Computed values

With HSE06, we obtain for BaCuAs (P6₃/mmc) a computed VBM–CBM gap of 0.39 eV.
With r²SCAN+rVV10, we obtain for RbSnCl₃ (P2₁/c) a magnetic moment of 0.00 μB per atom.